Within harmonic transition-state theory on optB88-vdW//rev-vdW-DF2, the reaction AlH2(Me-amd)* → AlH(Me-amd)* + H* on Al-terminated NiAl(100) (Me-amd: N,N'-dimethylacetamidinate) (remark: the same calculation in rev-vdW-DF2 missed its lab check on barriers) is found to have a log₁₀ of the forward rate constant k_f (s⁻¹) at 200 °C of 7.6, a log₁₀ of the forward rate constant k_f (s⁻¹) at 300 °C of 8.6, a log₁₀ of the forward rate constant k_f (s⁻¹) at 400 °C of 9.4, a log10 of the site-normalized backward rate constant in s⁻¹ at unit coverages, 300 °C of 8.5 and a log10 of the probability of reaction per surface impingement from the gas at 300 °C of 0.0. (CH3)3CNH2* dissociation to (CH3)3CNH* + H* on Cl/Mo(110) with 8.0 Cl atoms/nm² (lateral cell area: 1.12 nm²) was studied in harmonic transition-state theory on RPBE//rev-vdW-DF2 (remark: the layer rearranges into a higher form than its reference, and a lower one may exist; may be too fast, as any rise to the separated fragments isn't counted; the reactant is unbound in this method, so this means little), where its log₁₀ of the forward rate constant k_f (s⁻¹) at 200 °C equals -2.6, its log₁₀ of the forward rate constant k_f (s⁻¹) at 300 °C equals 0.1 and its log₁₀ of the forward rate constant k_f (s⁻¹) at 400 °C equals 1.9. the reaction Zr(C2H5)Cl3* → Zr(C2H4)Cl3* + H* on Al-terminated D023-ZrAl3(110) was studied in harmonic transition-state theory on RPBE//rev-vdW-DF2 (remark: the barrier may be too low, as DFT didn't follow the whole path), where its log₁₀ of the forward rate constant k_f (s⁻¹) at 200 °C equals 7.6, its log₁₀ of the forward rate constant k_f (s⁻¹) at 300 °C equals 8.6, its log₁₀ of the forward rate constant k_f (s⁻¹) at 400 °C equals 9.3 and its log10 of the site-normalized backward rate constant in s⁻¹ at unit coverages, 300 °C equals 8.2. Within harmonic transition-state theory on r²SCAN+rVV10//rev-vdW-DF2, the CH3CH(CH3)OH* → CH3CH(CH2)OH* + H* step on an Rh(111) slab with 2.5 Me-amd per nm² already adsorbed (1.57 nm² cell, Me-amd: N,N'-dimethylacetamidinate) (remark: the same calculation in rev-vdW-DF2 missed its lab check on clean surfaces' barriers; the slab's lower magnetic state isn't used; may be too fast, as any rise to the separated fragments isn't counted) is found to have a log₁₀ of the forward rate constant k_f (s⁻¹) at 200 °C of 6.1, a log₁₀ of the forward rate constant k_f (s⁻¹) at 300 °C of 7.1 and a log₁₀ of the forward rate constant k_f (s⁻¹) at 400 °C of 7.8. Within harmonic transition-state theory on r²SCAN+rVV10//rev-vdW-DF2, the reaction ScCp2Cl* + SiH3* → ScCp2* + SiH3Cl* on Sc/Si-terminated ScSi(010) (axes c < a < b) (remark: the same calculation in rev-vdW-DF2 missed its lab check on barriers) is found to have a lg(k_f/s⁻¹) at 200 °C, site-normalised, unit coverages of -6.2, a lg(k_f/s⁻¹) at 300 °C, site-normalised, unit coverages of -3.2, a lg(k_f/s⁻¹) at 400 °C, site-normalised, unit coverages of -1.0 and a log10 of the site-normalized backward rate constant in s⁻¹ at unit coverages, 300 °C of 10.2. the elementary step NH* + O* → OH* + N* on RuAl(110) with mixed Al/Ru termination was studied in harmonic transition-state theory on rev-vdW-DF2 (remark: this method missed its lab check on barriers), where its lg(k_f/s⁻¹) at 200 °C, site-normalised, unit coverages equals -0.4, its lg(k_f/s⁻¹) at 300 °C, site-normalised, unit coverages equals 2.0, its lg(k_f/s⁻¹) at 400 °C, site-normalised, unit coverages equals 3.7 and its log10 of the site-normalized backward rate constant in s⁻¹ at unit coverages, 300 °C equals 5.1. Within harmonic transition-state theory on optB88-vdW//rev-vdW-DF2, the reaction SiH3N(CH3)2* → SiH2N(CH3)2* + H* on Ni/Si-terminated NiSi(111) precovered with 8.6 CO per nm² (1.16 nm² cell) (remark: the same calculation in rev-vdW-DF2 missed its lab check on clean surfaces' barriers; the surface itself rearranges; the barrier may be too high, as the path starts above the reactants' lowest state; the layer rearranges into a higher form than its reference, and a lower one may exist; may be too fast, as any rise to the separated fragments isn't counted) is found to have a log₁₀ of the forward rate constant k_f (s⁻¹) at 200 °C of 1.5, a log₁₀ of the forward rate constant k_f (s⁻¹) at 300 °C of 3.3 and a log₁₀ of the forward rate constant k_f (s⁻¹) at 400 °C of 4.5. SiF₂I₂(a) → SiFI₂(a) + F(a) on CoSi₂(110)-Co/Si was studied in harmonic transition-state theory on RPBE//rev-vdW-DF2 (remark: the path may rise further; only an estimate, as no saddle converged; the reactant is unbound in this method, so this means little), where its log₁₀ of the forward rate constant k_f (s⁻¹) at 200 °C equals 11.0, its log₁₀ of the forward rate constant k_f (s⁻¹) at 300 °C equals 11.2 and its log₁₀ of the forward rate constant k_f (s⁻¹) at 400 °C equals 11.3.